N on C's site in a stack of monoclinic HfO2(001) between Ti3AlC(001) electrodes, 2.1 Å inside the electrode from interface 1, at a site bonded to 6 Ti, 7.5×10¹³ per cm² by r2SCAN (remark: one site in one model) → shortest bond length of the N atom, to Ti 2 Å, net Bader charge of the N atom -2.00 e